HSE06-D3(BJ)//r2SCAN+rVV10 with a ωB97M-V cluster correction gives the etch step (*Ge)2(*GeI)GeI + H2O(g) → (*Ge)2GeI(OH) + *GeHI (H2O breaking the Ge-Ge dimer bond) on Ge(100)-(2×1) surface with every surface dimer terminated by one I per atom (A = 1.28 nm² per surface cell) (remark: r2SCAN+rVV10 missed its lab check on barriers) an energy barrier from the adsorbed state of 2.28 eV, a transition-state energy relative to the separated reactants of 2.08 eV and an energy barrier for the back reaction of 0.95 eV.
RPBE at r2SCAN's lattice predicts that the (Sc$_{Ga}$ + N$_{i}$) complex in hexagonal gallium nitride (charge 0, C1 but nearly Cs symmetry, local vibrational mode: the 2nd highest of 3, an asymmetric Ga-N-Sc stretch) has a vibrational frequency in the harmonic approximation of 781 cm^-1.
HSE06 hybrid DFT predicts that Ba on Al's site in Al7BN8 (space group Cm) (an ordered alloy, on the 4b site with 4 N neighbours at a mean 1.90 Å) has a shortest Ba–N separation, defect charge -1 of 2.37 Å and a displacement of Ba from the lattice site in charge state -1 of 0.15 Å.
r2SCAN ΔSCF on HSE06 geometries gives an Al atom (bonded to 1 H at 1.70 Å and 4 As at 2.44 to 2.76 Å; bonded to the added H; 3.9 Å into the Al0.25Ga0.75As from the interface) at interstitial H (charge -1; 4.8 Å into the Al0.25Ga0.75As from the interface) in a stack of pseudomorphic Al$_{0.25}$Ga$_{0.75}$As layer on a GaAs(001) substrate (remark: atoms' shifts narrowly missed their lab check; one small model of the interface; the alloy is an ordered stand-in; the frozen core made Al's shifts 12% off in test molecules) a ΔBE (Al 2p, same atom, with defect minus without) of -0.73 eV.
r2SCAN+rVV10//rev-vdW-DF2 predicts that the reaction Rh(EtCp)(CO)2* → Rh(CO)2* + (EtCp)* on Rh(111) precovered with 5.7 NH per nm² (1.57 nm² cell) (remark: the same calculation in rev-vdW-DF2 missed its lab check on clean surfaces' barriers; DFT didn't follow the whole path; the slab's lower magnetic state isn't used) has a forward activation barrier from the adsorbed reactant of 1.43 eV, a transition-state energy referenced to the vapour-phase reactant of -1.57 eV and a transition-state energy relative to that on the clean surface, both referenced to the gas phase of 2.09 eV.
r2SCAN on HSE06 geometries gives the (Ge$_{Si}$ + S$_{Si}$) complex in diamond cubic silicon (space group #227) (charge +1, spin 1/2, about C3v symmetry, nucleus: Si with 3 Si at 2.35 Å and 1 Ge at 2.36 Å, 2.36 Å from the atom with the most spin, mean of 3 alike) a spin-up minus spin-down electron count in the atom's Voronoi cell of 0.017 electrons.
DFT (PBEsol) gives Cl at the Σ5 (210)[001] symmetric tilt grain boundary in fcc Au (one solute atom per 0.76 nm²) (remark: only its sign in r2SCAN was checked against measurements) an effect of solute on work of separation, per solute atom, Rice-Wang (positive = cohesion-enhancing, negative = embrittling), without solute rearrangement to other surface sites of -1.44 eV.
RPBE predicts that Mn diffusion along the Σ9 (111)/(-1-15)[1-10] asymmetric tilt grain boundary in fcc Cu (remark: the same calculation in r2SCAN missed its lab check; metastable, as the host can rebuild around the defect) has an energy of the Mn_Cu–v_Cu pair above the most favourable Mn configuration there of 0.65 eV and a Mn interstitial(cy) energy relative to the Mn ground-state configuration there of 0.96 eV.
ωB97M-V//ωB97X-D3(BJ) gives the gas-phase dissociative electron attachment e⁻ + Ti(OMe)4(NHMe2) → Ti(OMe)3(NHMe2)⁻ + OCH3 (remark: not checked against measurements; a ground state's spin is unsure; spin-contaminated) a thermochemical threshold at 0 K of 4.10 eV.
r2SCAN meta-GGA gives an O atom (bonded to 3 Ga; to 4 Ga without the defect; 2.95 Å from the defect) at an O vacancy (charge +2; the missing O was bonded to 3 Ga; nearest metals Ga at 2.3 Å, Ga at 2.3 Å, Ga at 2.9 Å, Ga at 3.0 Å and Zn at 3.3 Å) in amorphous Ga-Zn oxide (Ga:Zn = 5:1) (remark: such values missed their lab check; a learned potential made the glass; includes a lasting rearrangement of the glass) a ¹⁷O C_Q of 5.54 MHz and an EFG asymmetry parameter η of 0.59.
optB88-vdW//rev-vdW-DF2 gives the reaction Ir(Cp)* → Ir(cyclo[CCHCHCHCH])* + H* on Ir(100) (remark: this method puts whole depositions too far uphill; an adsorbate's ring lies on the surface, and has nearly left its metal) a ΔE$_r$ (each adsorbed species calculated separately) of 0.31 eV.
r2SCAN+rVV10 gives the etch step (*O)SiF3 + HF(g) + H2O(g) → *OH + H2O(g) + SiF4(g) (HF breaking the last Si-O back bond, with H2O as the proton's relay; once the site has reacted with 2 HF) on (101) α-cristobalite SiO$_2$ bearing 4.9 NH$_2$ groups per nm² (1.63 nm² slab model) (remark: not checked against measurements; the surface is metastable, as it has a lower form) a ΔE$_{rxn}$ with reactants and products at infinite separation of 0.11 eV, an energy of the separated products relative to the separated reactants for the best site found of -0.06 eV and a final-state energy relative to the separated reactants (products still adsorbed) of -0.91 eV.
DD-RSH-CAM predicts that Ca$_{Ti}$ in tetragonal perovskite barium titanate (remark: the perfect host is probably unstable at 0 K) has a shortest Ca–O separation, defect charge 0 of 2.20 Å, a displacement of Ca from the lattice site in charge state 0 of 0.20 Å, a shortest Ca–O separation, defect charge -1 of 2.21 Å, a displacement of Ca from the lattice site in charge state -1 of 0.10 Å, a shortest Ca–O separation, defect charge -2 of 2.21 Å and a displacement of Ca from the lattice site in charge state -2 of 0.10 Å.
HSE06 hybrid DFT gives Ag$_{i}$ in orthorhombic tantalum(V) nitride (space group #63) (remark: a lower state may be missing; less sure for a partly filled d or f shell; a charge may not be stable; this method missed its lab check) a (3+/1+) defect level above the top of the valence band of 0.05 eV and a (3+/1+) defect level below the bottom of the conduction band of 2.22 eV.
r2SCAN meta-GGA gives a Ga atom (neighbours O at 1.86, 1.91, 1.98, 2.00 and 2.14 Å; nearest metal Ga at 2.81 Å; 3.72 Å from the defect) at an O vacancy (charge +2; the missing O was bonded to 1 In and 2 Ga; nearest metals Ga at 1.8 Å, In at 2.1 Å, Ga at 2.6 Å, Ga at 3.2 Å and In at 3.3 Å) in a-In-Ga-O (cation ratio In:Ga = 1:2) (remark: not checked against measurements; a learned potential made the glass; includes a lasting rearrangement of the glass; without the cell's charged background, about 0.2 eV higher per unit of positive charge; with the core hole its sign may differ) a Ga 1s BE shift (initial state only) vs. mean Ga BE of the defect-free film of 0.80 eV and an initial-state Ga 1s core-level shift (CLS) from the same atom's binding energy in the pristine structure of 0.60 eV.
r2SCAN on HSE06 geometries predicts that the (Ti$_{Hf}$ + V$_{O}$) complex in polar orthorhombic hafnium oxide (space group #29) (charge -1, spin 1/2, on the O site with 4 Hf at a mean 2.18 Å, about C1 symmetry, nucleus: O with 1 Ti at 2.09 Å and 3 Hf at 2.15 to 2.27 Å, 2.09 Å from the atom with the most spin) (remark: the electron may be partly the host's own; in a test radical the isotropic part was over 25% off the all-electron value) has a ¹⁷O hyperfine coupling (A$_{xx}$ + A$_{yy}$ + A$_{zz}$)/3 of 1.94 MHz and a uniaxial hyperfine constant b of the oxygen-17 nucleus (A∥ = a + 2b) of -1.83 MHz.
r2SCAN + T-matrix gives N$_{P}$ in cubic aluminum phosphide (charge state q = 0) (remark: not checked against measurements) a frequency of the lowest phonon-scattering resonance, sharp or broad, determined from scattering phase shifts of 6.6 THz.
DFT-LDA gives rutile TiO$_2$ with 1 Ti replaced by Er and 1 interstitial hydrogen in a supercell of 16 formula units (lowest-energy arrangement identified, unstressed, P1, a ≤ b in the ideal rutile setting, single-domain constant-strain response at 0 K) (remark: the same calculation in r2SCAN+rVV10 missed its lab check; the rutile cell can't hold a distortion that may lower it; the cell is polar, so this may be a frozen ferroelectric's response; undoped rutile TiO2 comes out much too soft) a c-axis relative permittivity between −1 and +1 MV/cm of 227, a field-induced polarisation along c at 1 MV/cm, stiffer sense of 16.51 μC cm⁻², a stored energy density at 1 MV/cm along c (stiffer field polarity) of 7.50 J/cm³, a field-induced polarization at 1 MV/cm along c (softer field polarity) of 23.54 μC cm⁻² and a stored energy density W at E = 1 MV/cm (E ∥ c, softer sense) of 10.60 J/cm³.
TASK on r2SCAN geometries gives Zn$_2$SnO$_4$ (P$_{4122}$):Hf_Zn 6.25%, 1.5×10²¹ cm⁻³ (neutral dopant in a periodic supercell, site coordinated by 6 O, undoped r2SCAN lattice parameters, site symmetry 2, without SOC) (remark: not checked against measurements; another form is close in energy, and other methods may prefer it) an E$_F$ − E$_C$ (rigid-band approximation, undoped host at the same electron concentration) of 1.801 eV and a rigid-band density of states at the Fermi level of the undoped host at the same electron concentration of 3.8e+21 per eV per cm³.
HSE06 on r2SCAN geometries gives an O atom (bonded to 1 In, 1 Ga and 2 Zn; 3.22 Å from the defect) at an O vacancy holding two H (charge +2; as one H on metal and a hydroxyl; the missing O was bonded to 2 In and 2 Zn; nearest metals Zn at 1.9 Å, In at 2.2 Å, In at 2.5 Å, Zn at 2.6 Å and Ga at 3.3 Å) in amorphous phase of In-Ga-Zn-O with 1:1:2 cation stoichiometry (remark: such values missed their lab check; a learned potential made the glass) a ¹⁷O C_Q of 2.04 MHz.
r2SCAN meta-GGA gives Ge on Si's site next to interstitial H in β-Si3N4 (space group P63/m) (net spin 1 μB at charge -2 and 0 μB at charge -3, in a metastable form at charge -2) (remark: it has rearranged away from the named sites; one charge is never the lowest (negative U); the pair isn't bound at some charges; such values missed their lab check) a Franck–Condon shift d$_{FC}$ in charge state -2, from the geometry of charge state -3 of 1.34 eV, a mean number of phonons emitted (Huang–Rhys factor) on relaxing in charge state -2 from the charge -3 geometry of 37, an effective mode energy in charge state -2, one-dimensional -2/-3 configuration coordinate of 32 meV, a Franck–Condon shift d$_{FC}$ in charge state -3, from the geometry of charge state -2 of 1.45 eV, a mean number of phonons emitted (Huang–Rhys factor) on relaxing in charge state -3 from the charge -2 geometry of 43 and an effective mode energy in charge state -3, one-dimensional -2/-3 configuration coordinate of 30 meV.
HSE06-D3(BJ)//r2SCAN+rVV10 gives the reaction Y* + 3 F* + HNMe2(g) → Y vacancy + YF2(NMe2)(g) + HF(g) at a top Y atom (originally bonded to 3 O and 3 F) on fluorinated Y$_2$O$_3$(111) surface of the bixbyite phase at a F coverage of 3.1 nm⁻² (A = 1.94 nm² per surface cell) (remark: r2SCAN+rVV10 missed its lab check on which materials etch) a ΔE$_{overall}$ per atom removed of 9.86 eV.
r2SCAN meta-GGA gives an O atom (bonded to 3 Ga; 2.85 Å from the defect) at an O vacancy holding one H (charge +1; as H on metal; the missing O was bonded to 1 In and 3 Ga; nearest metals Ga at 1.9 Å, Ga at 2.1 Å, Ga at 2.5 Å, In at 2.5 Å and Ga at 3.2 Å) in amorphous phase of In-Ga-Zn-O with 1:4:1 cation stoichiometry (remark: not checked against measurements; a learned potential made the glass; without the cell's charged background, about 0.2 eV higher per unit of positive charge; with the core hole its sign may differ) an O 1s BE shift (initial state only) vs. mean O BE of the defect-free film of 0.07 eV and an initial-state O 1s core-level shift (CLS) from the same atom's binding energy in the pristine structure of 0.17 eV.
r2SCAN+rVV10 with HSE06 band edges gives Ni$_{i}$ in rhombohedral bismuth selenide (remark: a lower state may be missing; a charge may not be stable; unreliable, as a larger cell changes the relaxation energy greatly; this method missed its lab check on levels) a d$_{FC}$ (hole capture, initial charge state +1) of 0.49 eV.